First-principles data

[r2SCAN+rVV10] H-terminated Si(110) (apart from the reaction site), band of the rock of CH3 bonded to Ge (2 modes per cell) at the reacting site before the step CH3* + H* → CH4(g) (at two bonded surface atoms (Ge-CH3 and Ge-H)), computational cell 1.3 nm² in area (remark: not checked against measurements): infrared intensity per cell for polarization perpendicular to the surface = 0.1 km/mol
[PBEsol] Ru(0001) with no preadsorbed species, band of the umbrella of CH3 bonded to O (one mode per cell) at the reacting site before the step OMe* → H2C=O* + H* (earlier: OMe is adsorbed alone), computational cell 1.0 nm² in area (remark: not checked against measurements): infrared intensity per cell for polarization perpendicular to the surface = 1.8 km/mol
[r2SCAN+rVV10] hydroxylated monoclinic HfO2(-111), with 2.3 terminal OH and 2.3 bridging OH per nm², band of the bend of OH bonded to two Hf (the 2nd highest in wavenumber of 4 such; one mode per cell) at the reacting site after the step O-HfCl3* + H2O → O-HfCl2(OH)* + HCl (earlier: HfCl4 binds at O-H and loses Cl as HCl), 1.3 nm² cell (remark: not checked against measurements; the product may have lower forms): infrared intensity per cell for polarization perpendicular to the surface = 75 km/mol
[rev-vdW-DF2] α-cristobalite SiO2(101) with 4.9 single silanols per nm², band of the O-H stretch of hydrogen-bonded OH bonded to Hf and Si (one mode per cell) at the reacting site before the step O-HfCl3* + Me2NNH2 → O-HfCl2(NHNMe2)* + HCl (earlier: HfCl4 binds at O-H and loses Cl as HCl), 1.6 nm² cell (remark: not checked against measurements): infrared intensity per cell for polarization perpendicular to the surface = 0.7 km/mol
[PBEsol] a-InGaZnO4 (6.9 OH/nm²), band of the bend of OH bonded to two Zn (mixed with the bend of OH bonded to Ga; the higher in wavenumber of 2 such; one mode per cell) at the reacting site after the step O-H* + O-ZnEt* → (O)2Zn* + C2H6 (earlier: ZnEt2 binds at O-H and loses Et as C2H6), computational cell 1.2 nm² in area (remark: not checked against measurements; one small patch, and a learned potential made the glass; the product may have lower forms): infrared intensity per cell for polarization perpendicular to the surface = 1.4 km/mol
[r2SCAN+rVV10] bare Cu(100), band of the Mo-O stretch of O bonded to Cu and Mo (one mode per cell) at the reacting site after the step MoO2Cl2 → MoO2Cl* + Cl*, 1.0 nm² cell (remark: not checked against measurements; the product may have lower forms): infrared intensity per cell for polarization perpendicular to the surface = 4.4 km/mol
[rev-vdW-DF2] hydrogen-terminated Si0.5Ge0.5(100) (2×1 reconstruction, one hydrogen atom at each end of every dimer), band of the bend of GeH bonded to Ge and two Si (2 modes per cell) at the reacting site before the step Si-H* + Hf(NEtMe)4 → Si-Hf(NEtMe)3* + HNEtMe, computational cell 1.2 nm² in area (remark: not checked against measurements; one random arrangement of the alloy): infrared intensity per cell for polarization perpendicular to the surface = 0.3 km/mol
[r2SCAN+rVV10] Mo(110) with no preadsorbed species, band of the C-H stretch of CH3 bonded to Ga and Mo (the higher in wavenumber of 2 such; one mode per cell) at the reacting site after the step GaMe3 → GaMe2* + Me*, computational cell 1.1 nm² in area (remark: not checked against measurements; the product may have lower forms): infrared intensity per cell for polarization perpendicular to the surface = 4.5 km/mol
[PBEsol] ZrO2(-111) (monoclinic, clean surface), band of the Hf-Cl stretch of Cl bonded to Hf (one mode per cell) at the reacting site after the step HfCl4 → HfCl3* + Cl*, computational cell 1.3 nm² in area (remark: not checked against measurements; the product may have lower forms; less sure, as it couples to atoms that were held; rough, from few k-points): total in-plane IR intensity per cell (both components added) = 130 km/mol
[PBEsol] β-Si3N4(0001) covered with NH2 (6.0 nm⁻²) and NH (6.0 nm⁻²), band of the wag of NH2 bonded to Hf and Si (mixed with the skeletal bend at Si bonded to four N; the lower in wavenumber of 2 such; one mode per cell) at the reacting site after the step N-HfCl(NH2)2* + NH3 → N-Hf(NH2)3* + HCl (earlier: HfCl4 binds at N-H and loses Cl as HCl, then NH3 replaces the grafted group's Cl with NH2, releasing HCl (twice)), computational cell 1.5 nm² in area (remark: not checked against measurements; the product may have lower forms; less sure, as it couples to atoms that were held): infrared intensity per cell for polarization perpendicular to the surface = 3.2 km/mol
[PBEsol] hydroxylated α-Al2O3(0001) surface with 15.3 bridging OH groups per nm², band of the bend of OH bonded to two Al (the 2nd highest in wavenumber of 3 such; one mode per cell) at the reacting site before the step O-H* + HfBr4 → O-HfBr3* + HBr, computational cell 1.4 nm² in area (remark: not checked against measurements; less sure, as it couples to atoms that were held; rough, from few k-points): total in-plane IR intensity per cell (both components added) = 13 km/mol
[HSE06-D3(BJ)] MgO(100) (bare), band of the rock of CH3 bonded to Si (mixed with the antisymmetric Si-C stretch of CH3 bonded to Si; the 2nd highest in wavenumber of 3 such; one mode per cell) at the reacting site after the step SiMe3(NMe2) → SiMe3* + NMe2*, computational cell 1.4 nm² in area (remark: not checked against measurements; the product may have lower forms): infrared intensity per cell for polarization perpendicular to the surface = 0.0 km/mol
[PBEsol] fully passivated Ge(100)-2×1 with one SH on each dimer atom along one side of the row and one H on each along the other, band of the Mo-S stretch of S bonded to Ge and Mo (one mode per cell) at the reacting site after the step S-H* + MoO2Cl2 → S-MoO2Cl* + HCl, computational cell 1.3 nm² in area (remark: not checked against measurements; the product may have lower forms): infrared intensity per cell for polarization perpendicular to the surface = 0.2 km/mol